Simulation summary

MoO3, sheet, +0.75% biaxial strain in its plane by PBEsol -> directional harmonic mean hole mass ⟨1/m$_h$*⟩⁻¹ 1.196 m0, energy difference ΔE with respect to the unstrained lattice 0.600 meV atom⁻¹, average in-plane stress σ$_{2D}$ (+ tensile, − compressive) 1.229 N/m
Mo$_2$FeRbO$_8$ (P-3m1), uniaxially strained by -1.5% along [1-100] by LDA -> V/N 15 Å^3/atom
V$_4$Si$_3$Sb$_5$ (P-4m2) by PBE -> net magnetization 0.0 Bohr magnetons per atom
ordered TiSi$_{0.75}$Ge$_{0.25}$ (P2/m), uniaxially strained by -1.6% along [001] by SevenNet-l3i5 (machine-learned potential) -> V/N 15 Å^3/atom
wurtzite GaAs (P63mc), -0.75% uniaxial strain along [11-20] by revPBE -> energy difference ΔE with respect to the unstrained lattice 0.385 meV atom⁻¹, uniaxial stress (+ tensile, − compressive) -0.693 GPa
HgAgAsS$_3$ (Cc) by PBEsol -> ΔE$_f$ -0.1 eV/atom
Sn$_3$TaSe$_8$ (P2/m) by LDA (VWN) -> N(E) within ~0.4 eV of E$_F$ 0.236 states/eV per atom
Sn$_2$Ge$_2$SeTe$_3$ (Pm), -0.5% isotropic strain within the (001) plane by rev-vdW-DF2 -> energy difference ΔE with respect to the unstrained lattice 0.355 meV atom⁻¹, half-trace of the in-plane stress tensor (compression negative) -0.364 GPa
AlGa$_4$InN$_6$ (P3m1) by HSE06@PBE -> calculated band gap 2.0 eV
ordered Hf$_{0.75}$Ti$_{0.25}$O$_2$ (P-4m2), external pressure of 12 GPa by PBEsol -> average electron effective mass 1.21 m0
Nb$_2$AgNaO$_6$ (R3), external pressure of 2 GPa by PBEsol -> calculated band gap 1.9 eV
GeBi4Te7 (P-3m1) by rev-vdW-DF2 -> V/N 33 Å^3/atom